crystal; system; functional; remark; result
CH3CHC(O)CCHC* + O* → CH2CHC(O)CCHC* + OH* step on the (110) surface of Mo; -; rev-vdW-DF2; -; "C-H bond length in the transition state (breaking bond) 1.55 Å; H-O separation at the saddle point for the nascent bond 1.15 Å; rigid-slab imaginary frequency at the first-order saddle point, given as a positive number 1081 1/cm; Q_ads^TS (Bader, net) -2.89 e; zero-point energy contribution to the forward activation barrier -0.15 eV"
surface dissociation step CH3NH* + * → CH2NH* + H* on Co/Si-terminated CoSi2(110); -; rev-vdW-DF2; -; "C-H bond length in the transition state (breaking bond) 1.62 Å; rigid-slab imaginary frequency at the first-order saddle point, given as a positive number 835 1/cm; Q_ads^TS (Bader, net) -0.63 e; zero-point energy contribution to the forward activation barrier -0.14 eV"
decomposition step of surface-bound cyclic CH(O)CH2CH2CHCHCH2CH2CH to cyclic CCH2CH2CH(O)CHCH2CH2CH plus adsorbed H on Rh(111); -; rev-vdW-DF2; -; "C-H bond length in the transition state (breaking bond) 1.47 Å; rigid-slab imaginary frequency at the first-order saddle point, given as a positive number 660 1/cm; Q_ads^TS (Bader, net) -0.64 e; zero-point energy contribution to the forward activation barrier -0.20 eV"
reaction Ru(EtCp)(dmpd)* → Ru(CH3C(CH)CHC(CH2)CH3)(EtCp)* + H* on Ru(0001) precovered with 5.0 H per nm²; 1.59 nm² cell, dmpd: 2,4-dimethylpentadienyl; rev-vdW-DF2; the search may have missed a lower arrangement of the layer; "C-H bond length in the transition state (breaking bond) 1.42 Å; rigid-slab imaginary frequency at the first-order saddle point, given as a positive number 472 1/cm; Q_ads^TS (Bader, net) -0.21 e; zero-point energy contribution to the forward activation barrier -0.24 eV"